Simulation summary

disilver trioxide (110) (Fdd2, no. 43), d_slab = 16.2 Å
functional: DFT-r2SCAN
specific surface energy: 1.59 J/m2

Nb2Si3C5 (P3m1, no. 156)
functional: DFT-HSE06
near-Fermi-level density of states (DOS, window half-width ≈ 0.4 eV): 0.270 states/eV per atom

Ag3Zn3Al (0001) (P63/m, no. 176), d_slab = 8.9 Å
functional: DFT-HSE06
remark: doubtful
near-Fermi-level density of states (DOS, window half-width ≈ 0.2 eV): 0.255 states/eV per atom

Pt7Ag2 (0001) (P-31m, no. 162), d_slab = 6.9 Å
functional: DFT-PBEsol
electron work function: 5.81 eV

Ca2Zn2As3 (P-1, no. 2), neutral Vac_Ca (10-fold site), 28-atom host supercell
functional: DFT-HSE06
computed largest energy gap near the Fermi level: 0.616 eV
computed HOMO-LUMO energy gap ΔEHL: 0.000 eV

PtTa2S6 (C2/m, no. 12), Se_S (site 2 of 3), 1 in every 18 substituted
functional: BEEF-vdW
remark: doubtful: it includes the strain energy of another functional's geometry
substitution energy: 0.39 eV

ordered Cd0.5Zn0.5O (R3m, no. 160), neutral Zn_Cd (site 2 of 2), 32 atoms per supercell, pure elements as reference
functional: DFT-r2SCAN
defect formation enthalpy ΔHf: -0.97 eV

ordered Ta0.1875Nb0.8125 (Amm2, no. 38), Sc_Ta (next to 6 Nb and 2 Ta), 1 in every 6 substituted
functional: MACE-MPA-0 (machine-learned potential)
substitution energy: 0.67 eV

Rb2Hg2SnI4 (I4/mmm), (101) surface, 6.3 Å film
functional: DFT-HSE06
computed Eg^dir: 1.749 eV

CaAg3In (100) (I4mm, no. 107), d_slab = 6.2 Å
functional: DFT-HSE06
remark: doubtful: it includes the strain energy of another functional's geometry
specific surface energy: 0.75 J/m2

Ca6HfSe5S3 (Fmm2, no. 42)
functional: DFT-HSE06
direction-averaged hole mass mh (harmonic mean): 0.555 m₀
E_mix (ref. Ca6HfS8 and Ca6HfSe8, both Fm-3m): 9.195 meV atom⁻¹

Ba2Zn (I4/mcm, no. 140)
functional: SevenNet-l3i5 (machine-learned potential)
shear modulus (VRH average): 7.83 GPa
aggregate Young's modulus Y (VRH): 20.56 GPa
C11: 28.54 GPa
C12: 18.24 GPa
C13: 9.74 GPa
C33: 32.38 GPa

Ag8Sb (100) (I4/mmm, no. 139), d_slab = 8.7 Å
functional: r²SCAN+SOC
near-Fermi-level density of states (DOS, window half-width ≈ 0.2 eV): 0.270 states/eV per atom

LiScAuAl (F-43m)
functional: SCAN
direction-averaged hole mass mh (harmonic mean): 0.400 m₀

Cu2ZnAlGa (Fmm2, no. 42)
functional: SevenNet-l3i5 (machine-learned potential)
mean atomic volume: 14.9 Å3/atom

hafnon (hafnium orthosilicate), C_Si, 1 in every 6 substituted
functional: DFT-r2SCAN
computed largest energy gap near the Fermi level: 5.494 eV
computed HOMO-LUMO energy gap ΔEHL: 5.494 eV
experimental value: undoped HfSiO4 (amorphous): band gap = 6.0 eV

InGaSSe (Pmn21), (100) surface, 7.8 Å film
functional: HISS
electron affinity (EA): 4.41 eV

Mg4Ag3Ge (R-3m)
functional: DFT-r2SCAN
near-Fermi-level density of states (DOS, window half-width ≈ 0.4 eV): 0.262 states/eV per atom

HfCo6Ga5 (Cmmm)
functional: DFT-PBEsol
bulk modulus B0: 193 GPa

Ti2MoAu (Fm-3m), (110) surface, 4.5 Å film
functional: DFT-r2SCAN
specific surface energy: 2.00 J/m2

Ce3YAg8In4 (Pm-3m, no. 221)
functional: PET-OMat-S (machine-learned potential)
bulk modulus B0: 64 GPa

hexagonal YGaO3 (P63cm, no. 185), Ti_Y (site 1 of 2), 1 in every 6 substituted
functional: DFT-HSE06
remark: doubtful: it includes the strain energy of another functional's geometry
substitution energy: 2.14 eV

Ca3VN3 (001) (Cmcm, no. 63), d_slab = 12.5 Å
functional: DFT-HSE06
average nearest-neighbor distance ⟨dNN⟩: 2.060 Å
slab thickness between the outermost nuclei: 10.14 Å
shortest nearest-neighbor distance: 1.786 Å

Ti3Te (Pm-3n), neutral Ti vacancy, 32-atom cell
functional: DFT-PBEsol
near-Fermi-level density of states (DOS, window half-width ≈ 0.4 eV): 1.288 states/eV per atom

rutile-like cobalt(II) dicyanamide, Al_Co, 1 in every 4 substituted
functional: DFT-PBEsol
lattice parameter along the a axis: 6.820 Å
unit cell dimension b: 6.827 Å
c lattice constant: 7.042 Å
average distance from the impurity site to the 4 nearest atoms: 1.925 Å
relative variation of the volume per atom: 3.911 %

Pd5InGe (P4/mmm, no. 123), Cu_Pd (12-fold site), 1 in every 20 substituted
functional: r²SCAN+SOC
remark: doubtful: it includes the strain energy of another functional's geometry
substitution energy: 0.37 eV

Ir6Zn5Ge (010) (Cmmm, no. 65), d_slab = 19.1 Å
functional: HSEsol
electron work function: 4.99 eV

ordered AlP0.5As0.5 (R3, no. 146), Ge_P (site 1 of 2), 1 in every 8 substituted
functional: DFT-HSE06
computed largest energy gap near the Fermi level: 0.798 eV
computed HOMO-LUMO energy gap ΔEHL: 0.000 eV

TiAgAl3 (R3m, no. 160), neutral Vac_Ti, 35 atoms per supercell, pure elements as reference
functional: PET-OMat-S (machine-learned potential)
defect formation enthalpy ΔHf: 2.09 eV

Pd4Si (Fdd2, no. 43), Ga_Si, 1 in every 6 substituted
functional: TM
remark: doubtful: it includes the strain energy of another functional's geometry
substitution energy: 0.52 eV

Hf2TaSe3Te3 (Cm, no. 8), sheet, 1L
functional: HISS
near-Fermi-level density of states (DOS, window half-width ≈ 0.2 eV): 0.280 states/eV per atom

KCdFBrCl (Pm)
functional: DFT-PBEsol
average electron effective mass: 0.44 m₀